{"formula": "2H-SnS2", "sg": "P-3m1, #164", "case": "temperature: 600, doping: 20", "xc": "a relaxation time of 10 fs in r2SCAN with spin-orbit coupling", "maximum n-type power factor at 600 K (τ = 10 fs) [μW/(cm K²)]": 54.9, "peak thermoelectric power factor (PF) for holes at 600 K with a constant relaxation time of 10 fs [μW/(cm K²)]": 91.6}
{"formula": "ThMgH6", "sg": "R-3m, #166", "case": "temperature: 600, doping: 21", "xc": "a relaxation time of 10 fs in r2SCAN with spin-orbit coupling", "maximum n-type power factor at 600 K (τ = 10 fs) [μW/(cm K²)]": 60.1, "peak thermoelectric power factor (PF) for holes at 600 K with a constant relaxation time of 10 fs [μW/(cm K²)]": 88.2}
{"formula": "wurtzite CuH", "xc": "Boltzmann transport at a constant relaxation time (r2SCAN's bands fitted to HSE06's, with spin-orbit coupling)", "maximum n-type power factor at 600 K (τ = 10 fs) [μW/(cm K²)]": 25.5, "best-axis power factor S²σ at optimal electron doping at 600 K for a relaxation time of 10 fs [μW/(cm K²)]": 63.1, "peak thermoelectric power factor (PF) for holes at 600 K with a constant relaxation time of 10 fs [μW/(cm K²)]": 63.2, "peak thermoelectric power factor (PF) for holes along the most favourable axis at 600 K with a constant relaxation time of 10 fs [μW/(cm K²)]": 86.9, "inertial (conductivity) effective mass at 600 K with 10²⁰ electrons/cm³ [mₑ]": 0.37, "Seebeck coefficient at 600 K and an electron concentration of 10²⁰ cm⁻³ in the constant relaxation time approximation [μV K⁻¹]": -178}